m-HfO2, defect pair of the hydrogen interstitial and a native oxygen interstitial, overall spin moment 1 μB when the defect charge is 0, 0 μB when it is -1; HISS (remark: one charge is never the lowest (negative U); the host also self-traps holes; such values missed their lab check); vertical emission energy for recombination of a valence band hole with the defect in charge state -1 0.47 eV; vertical absorption energy for exciting a valence band electron to the defect at charge 0 3.96 eV
β-Si3N4 (P63/m), defect pair of a substitutional boron impurity at the silicon site and a substitutional carbon impurity at the silicon site, net spin moment: 1 μB for charge 0, 0 μB for charge -1, metastable defect configuration for charge 0; DD-r2SCAN (remark: the pair isn't bound at some charges; such values missed their lab check); vertical emission energy for radiative capture of an electron by the defect in charge state 0 4.53 eV; vertical photoionisation energy for electron release from charge state -1 6.39 eV; vertical emission energy for recombination of a valence band hole with the defect in charge state -1 0.56 eV; vertical absorption energy for exciting a valence band electron to the defect at charge 0 2.42 eV
diamond (C), tungsten on a lattice site, net spin moment: 1 μB for charge -1, 0 μB for charge -2, metastable defect configuration for charge -1; DD-r2SCAN (remark: such values missed their lab check); vertical emission energy for radiative capture of an electron by the defect in charge state -1 1.78 eV; vertical photoionisation energy for electron release from charge state -2 2.53 eV; vertical emission energy for recombination of a valence band hole with the defect in charge state -2 3.06 eV; vertical absorption energy for exciting a valence band electron to the defect at charge -1 3.81 eV
monoclinic ZrO2 (P21/c), substitutional technetium impurity at the zirconium site, overall spin moment 1 μB when the defect charge is -2, 2 μB when it is -3; DD-r2SCAN (remark: the spin is unsure; a lower electronic state was found; one charge is never the lowest (negative U); the host also self-traps holes; such values missed their lab check); vertical emission energy for recombination of a valence band hole with the defect in charge state -3 3.61 eV
GaN, defect pair of a substitutional arsenic impurity at the nitrogen site and a native nitrogen interstitial, net spin moment: 0 μB for charge +1, 1 μB for charge 0, metastable defect configuration for charge +1; HISS (remark: the pair isn't bound at some charges; such values missed their lab check); vertical emission energy for radiative capture of an electron by the defect in charge state +1 1.77 eV; vertical photoionisation energy for electron release from charge state 0 2.81 eV; vertical emission energy for recombination of a valence band hole with the defect in charge state 0 1.25 eV; vertical absorption energy for exciting a valence band electron to the defect at charge +1 2.29 eV
4H-SiC, defect pair of a silicon vacancy and the oxygen interstitial, at the h site of Si, total magnetic moment 1 μ_B for q = +1 and 0 μ_B for q = 0; r2SCAN (remark: the same atoms are lower as another defect; the spin is unsure; may be a broken-symmetry spin state; such energies were too low in their lab check); vertical emission energy for radiative capture of an electron by the defect in charge state +1 1.47 eV; vertical absorption energy for exciting a valence band electron to the defect at charge +1 1.13 eV
ZnTe, substitutional germanium impurity at the zinc site, overall spin moment 0 μB when the defect charge is +2, 1 μB when it is +1; HSE06 (remark: such energies were too low in their lab check); vertical emission energy for radiative capture of an electron by the defect in charge state +2 1.37 eV; vertical photoionisation energy for electron release from charge state +1 2.01 eV; vertical emission energy for recombination of a valence band hole with the defect in charge state +1 0.23 eV; vertical absorption energy for exciting a valence band electron to the defect at charge +2 0.87 eV
monoclinic Ga2O3, defect pair of a substitutional carbon impurity at the oxygen site and an oxygen vacancy, at O sites with 3 Ga neighbors (average 1.91 Å) and 4 Ga neighbors (average 2.01 Å), spin moment 1 μB in the +1 charge state and 0 μB in the 0 charge state, with the +1 charge state in a metastable structure; r2SCAN (remark: one charge is never the lowest (negative U); such energies were too low in their lab check); vertical emission energy for radiative capture of an electron by the defect in charge state +1 0.20 eV; vertical photoionisation energy for electron release from charge state 0 2.46 eV
zinc-blende Si0.5Ge0.5, defect pair of a substitutional gallium impurity at the silicon site and a germanium vacancy, ordered alloy, total magnetic moment 0 μB for q = +1 and 1 μB for q = 0; HSE06 (remark: the same atoms are lower as another defect; such energies were too low in their lab check); vertical emission energy for radiative capture of an electron by the defect in charge state +1 0.89 eV; vertical absorption energy for exciting a valence band electron to the defect at charge +1 0.20 eV
zircon (ZrSiO4), substitutional nitrogen impurity at the oxygen site, net spin moment: 2 μB for charge +3, 1 μB for charge +2, metastable defect configuration for charge +2; DD-r2SCAN (remark: one charge is never the lowest (negative U); the same atoms are lower as another defect; such values missed their lab check); vertical emission energy for radiative capture of an electron by the defect in charge state +3 3.22 eV; vertical photoionisation energy for electron release from charge state +2 6.98 eV; vertical emission energy for recombination of a valence band hole with the defect in charge state +2 0.70 eV; vertical absorption energy for exciting a valence band electron to the defect at charge +3 4.46 eV
rutile SnO2 (P42/mnm), substitutional rhodium impurity at the tin site, overall spin moment 2 μB when the defect charge is +1, 1 μB when it is 0; r2SCAN (remark: such energies were too low in their lab check); vertical emission energy for radiative capture of an electron by the defect in charge state +1 0.71 eV; vertical absorption energy for exciting a valence band electron to the defect at charge +1 1.07 eV
Si, defect pair of germanium on a lattice site and tellurium on a lattice site, overall spin moment 0 μB when the defect charge is +2, 1 μB when it is +1; HISS (remark: such values missed their lab check); vertical emission energy for radiative capture of an electron by the defect in charge state +2 0.36 eV; vertical photoionisation energy for electron release from charge state +1 0.42 eV; vertical emission energy for recombination of a valence band hole with the defect in charge state +1 1.00 eV; vertical absorption energy for exciting a valence band electron to the defect at charge +2 1.06 eV
rutile TiO2 (P42/mnm), vacancy of Ti, net spin 2 μB at charge 0 and 1 μB at charge -1; r2SCAN (remark: one charge is never the lowest (negative U); depends on the cell's size; such energies were too low in their lab check); vertical emission energy for radiative capture of an electron by the defect in charge state 0 0.17 eV
cubic In2O3, substitutional tellurium impurity at the oxygen site, overall spin moment 1 μB when the defect charge is +5, 0 μB when it is +4; HSE06 (remark: one charge is never the lowest (negative U); it has rearranged away from the named sites; an unsure charge correction; such energies were too low in their lab check); vertical emission energy for radiative capture of an electron by the defect in charge state +5 1.10 eV
hexagonal La2O3, substitutional chromium impurity at the lanthanum site, overall spin moment 3 μB when the defect charge is 0, 4 μB when it is -1; HISS (remark: the host also self-traps holes; such values missed their lab check); vertical emission energy for recombination of a valence band hole with the defect in charge state -1 1.49 eV; vertical absorption energy for exciting a valence band electron to the defect at charge 0 5.39 eV
c-BN, substitutional nickel impurity at the boron site, overall spin moment 3 μB when the defect charge is 0, 2 μB when it is -1; HSE06 (remark: such energies were too low in their lab check); vertical emission energy for radiative capture of an electron by the defect in charge state 0 2.61 eV; vertical photoionisation energy for electron release from charge state -1 3.53 eV; vertical emission energy for recombination of a valence band hole with the defect in charge state -1 2.26 eV; vertical absorption energy for exciting a valence band electron to the defect at charge 0 3.18 eV
AlN, aluminum on the nitrogen site, overall spin moment 0 μB when the defect charge is +4, 1 μB when it is +3; HISS (remark: the same atoms are lower as another defect; one charge is never the lowest (negative U); an unsure charge correction; such values missed their lab check); vertical emission energy for radiative capture of an electron by the defect in charge state +4 2.28 eV; vertical photoionisation energy for electron release from charge state +3 5.13 eV; vertical emission energy for recombination of a valence band hole with the defect in charge state +3 1.49 eV; vertical absorption energy for exciting a valence band electron to the defect at charge +4 4.34 eV
MgO, substitutional osmium impurity at the magnesium site, overall spin moment 1 μB when the defect charge is +1, 0 μB when it is 0; DD-r2SCAN (remark: such values missed their lab check); vertical emission energy for radiative capture of an electron by the defect in charge state +1 2.71 eV; vertical photoionisation energy for electron release from charge state 0 5.21 eV; vertical emission energy for recombination of a valence band hole with the defect in charge state 0 3.41 eV; vertical absorption energy for exciting a valence band electron to the defect at charge +1 5.92 eV
InGaZnO4 (P2/m), defect pair of a substitutional aluminum impurity at the gallium site and a gallium vacancy, ordered cations, spin moment of 1 μB in the -2 charge state and 0 μB in the -3 charge state, with the -3 state in a metastable geometry; DD-r2SCAN (remark: such values missed their lab check); vertical emission energy for radiative capture of an electron by the defect in charge state -2 0.23 eV; vertical photoionisation energy for electron release from charge state -3 2.88 eV; vertical emission energy for recombination of a valence band hole with the defect in charge state -3 1.20 eV; vertical absorption energy for exciting a valence band electron to the defect at charge -2 3.86 eV
rutile GeO2 (P42/mnm), Cu on Ge's site, net spin 3 μB at charge 0 and 2 μB at charge -1; HISS (remark: such values missed their lab check); vertical emission energy for radiative capture of an electron by the defect in charge state 0 2.77 eV; vertical absorption energy for exciting a valence band electron to the defect at charge 0 2.27 eV
alpha-Al2O3 (R-3c), defect pair of a substitutional nitrogen impurity at the oxygen site and an oxygen vacancy, net spin moment: 0 μB for charge +3, 1 μB for charge +2, metastable defect configuration for charge +2; r2SCAN (remark: it has rearranged away from the named sites; such energies were too low in their lab check); vertical emission energy for radiative capture of an electron by the defect in charge state +3 2.30 eV; vertical absorption energy for exciting a valence band electron to the defect at charge +3 4.85 eV
zinc-blende ZnS (F-43m), substitutional titanium impurity at the zinc site, overall spin moment 0 μB when the defect charge is +2, 1 μB when it is +1; HISS (remark: such values missed their lab check); vertical emission energy for radiative capture of an electron by the defect in charge state +2 2.85 eV; vertical absorption energy for exciting a valence band electron to the defect at charge +2 1.07 eV
ordered Hf0.5Zr0.5O2 (Pc), substitutional nitrogen impurity at the oxygen site, at an O site coordinated by 2 Hf and 1 Zr (mean distance 2.11 Å), magnetic moment 1 μB in charge state 0 and 0 μB in charge state -1, metastable configuration in charge state -1; r2SCAN (remark: one charge is never the lowest (negative U); the host also self-traps holes; such energies were too low in their lab check); vertical emission energy for recombination of a valence band hole with the defect in charge state -1 0.45 eV; vertical absorption energy for exciting a valence band electron to the defect at charge 0 2.68 eV
InP, substitutional rhodium impurity at the indium site, overall spin moment 2 μB when the defect charge is 0, 3 μB when it is -1; r2SCAN (remark: the spin is unsure; such energies were too low in their lab check); vertical emission energy for radiative capture of an electron by the defect in charge state 0 0.19 eV; vertical photoionisation energy for electron release from charge state -1 0.48 eV; vertical emission energy for recombination of a valence band hole with the defect in charge state -1 0.54 eV; vertical absorption energy for exciting a valence band electron to the defect at charge 0 0.84 eV